formula & symmetry & system & functional & remark & result \\
\hline
GaAlN2 & Cm & (010) surface, 6.3 Å film & r2SCAN & - & E$_{vac}$ − E$_{VBM}$ 6.06 eV \\
SrCa$_3$Cd$_4$P$_6$ & Cm & - & PBEsol+D3(BJ) & doubtful: it includes the strain energy of another functional's geometry & formation energy referenced to the C2/m phases of Sr$_2$Cd$_2$P$_3$ and Ca$_2$Cd$_2$P$_3$ -0.201 meV/atom \\
YRh$_2$Ga$_2$ & P4/nmm & (100) slab, film thickness 6.3 Å & BEEF-vdW & doubtful: it includes the strain energy of another functional's geometry & surface energy 1.33 J/m² \\
Ca$_3$Pt$_4$Zn$_7$ & P-1 & magnesium replacing zinc (next to 3 Pt and 5 Zn), 1 of 14 replaced & r2SCAN+SOC & doubtful: it includes the strain energy of another functional's geometry & substitution energy E$_{sub}$ -0.09 eV \\
Ga$_5$AlN$_4$P$_2$ & P3 & neutral nitrogen vacancy (next to 1 Al and 3 Ga), 36-atom host supercell & HSE06 & doubtful: the run may have ended in a false, metastable or unconverged electronic or spin state & computed maximum gap around the Fermi energy 1.142 eV \\
Rb2LiAlH6 & Fm-3m & (110) surface, 5.6 Å film & LDA & doubtful: it includes the strain energy of another functional's geometry & surface energy 0.50 J/m² \\
Y$_5$RuIr$_4$ & P4/mmm & - & MACE-MPA-0 (machine-learned potential) & - & bulk modulus K 128 GPa \\
CsPbBiCl6 & P312 & - & PBEsol & without LO-TO splitting & top zone-centre optical mode 239 1/cm \\
InGa4AsSb4 & Imm2 & - & PBEsol & - & Hill shear modulus 29.78 GPa; Hill-averaged Young's modulus 75.00 GPa; Hill-averaged Poisson ratio 0.259; Vickers hardness (empirical model) 4.497 GPa; longitudinal sound velocity v$_l$ (polycrystalline) 4.050 km/s; polycrystalline shear wave velocity 2.310 km/s \\
Nb$_4$VC$_5$ & - & (110)-cut slab, approx. thickness: 9 Å, orientation: {321} (parent cubic basis), substitution: Ta for outermost Nb & TM & - & WF 3.79 eV \\
Ti2C & I41/amd & - & r2SCAN & - & cell length a 6.098 Å; c-axis lattice parameter 8.612 Å \\
Ca4Sb2S & I-42d & - & r2SCAN & - & computed maximum gap around the Fermi energy 1.502 eV; computed energy of the lowest unoccupied state relative to the highest occupied state 1.502 eV \\
Mg$_3$Y$_3$CuGe$_2$ & P-62m & (10-10) slab, film thickness 6.2 Å & r2SCAN+D3(BJ) & doubtful & density of states within about 0.2 eV of the Fermi energy 0.554 states/eV per atom \\
In$_6$P$_2$As$_3$Sb & P2/m & neutral antimony-on-phosphorus antisite, 24-atom host supercell & r2SCAN-L & - & density of states within about 0.4 eV of the Fermi energy 0.457 states/eV per atom \\
InAl$_3$P$_3$As & Pm & - & mBEEF & - & computed E$_{gap}$ 2.14 eV \\
ScSi2TaO8 & I-4 & - & r2SCAN & - & cell length a 4.663 Å; c-axis lattice parameter 10.36 Å \\
InGaAs2 & - & (110) film, about 8 Å thick & HSE06 & - & electron affinity χ 3.66 eV \\
Mo4P3As5 & Cm & Se substituting for As (site 3 of 5), 1 in 15 & r2SCAN & - & cell length a 8.877 Å; unit-cell edge length b 3.277 Å; c-axis lattice parameter 13.37 Å; mean distance between the dopant and its 6 nearest neighbours 2.609 Å; change in cell volume per atom 0.361 % \\
Ga7AlP7As & Cm & N substituting for P (site 1 of 7), 1 in 14 & r2SCAN & - & cell length a 25.07 Å; unit-cell edge length b 3.837 Å; c-axis lattice parameter 6.647 Å; mean distance between the dopant and its 4 nearest neighbours 2.067 Å; change in cell volume per atom -3.295 % \\
CsScHgF$_6$ & P312 & neutral krypton interstitial defect, 27-atom host supercell & DD-r2SCANH & - & computed maximum gap around the Fermi energy 8.859 eV; computed energy of the lowest unoccupied state relative to the highest occupied state 8.859 eV \\
SrCuO$_2$ & Cmcm & hydrogen replacing oxygen (3-fold site), 1 of 16 replaced & r2SCAN & - & cell length a 3.592 Å; unit-cell edge length b 16.16 Å; c-axis lattice parameter 3.913 Å; mean distance between the dopant and its 3 nearest neighbours 1.779 Å; change in cell volume per atom -0.430 % \\
W$_3$RhB$_3$ & Cmcm & sulfur replacing boron (next to 2 B), 1 of 18 replaced & PBEsol & - & density of states within about 0.4 eV of the Fermi energy 0.395 states/eV per atom \\
BiTeO$_4$ & P1 & lead replacing bismuth (site 3 of 3), 1 of 8 replaced & r2SCAN & - & cell length a 5.607 Å; unit-cell edge length b 6.941 Å; c-axis lattice parameter 10.06 Å; mean distance between the dopant and its 5 nearest neighbours 2.331 Å; change in cell volume per atom 0.223 % \\
Cu$_2$CdGeSeTe$_3$ & Cm & (010) slab, film thickness 12.8 Å & N12 & doubtful: it includes the strain energy of another functional's geometry & surface energy 0.37 J/m² \\
La2GaAl2Si3 & Pm & - & HSE12s & - & volume 20.7 A^3/atom \\
CoPd$_2$ & I4/mmm & - & MEAM (force field) & - & C$_{44}$ 119.2 GPa; Hill-averaged Poisson ratio 0.336; longitudinal sound velocity v$_l$ (polycrystalline) 5.846 km/s; polycrystalline shear wave velocity 2.908 km/s; Debye temperature from elastic constants 408.1 K \\
Pb$_4$SnSSe$_4$ & R3m & - & r2SCAN & doubtful & hole conductivity effective mass (directional harmonic mean) 0.115 m₀ \\
HfTi$_2$Al$_2$ & P4/mbm & - & PBEsol & - & ΔE$_f$ -0.31 eV per atom \\
Rh & Fm-3m & Sn substituting for Rh, 1 in 27 & BEEF-vdW & - & density of states within about 0.4 eV of the Fermi energy 1.471 states/eV per atom \\
SrCu$_2$As$_2$ & P4/nmm & (100) slab, film thickness 6.4 Å & HSE12s & - & WF 4.29 eV \\
CsMgH3 & R-3m & - & DD-r2SCANH & - & computed maximum gap around the Fermi energy 4.894 eV; computed energy of the lowest unoccupied state relative to the highest occupied state 4.894 eV \\
BaSr$_4$InAl$_5$ & P-6m2 & tin replacing aluminum (3-fold site), 1 of 20 replaced & HISS & - & density of states within about 0.4 eV of the Fermi energy 0.471 states/eV per atom \\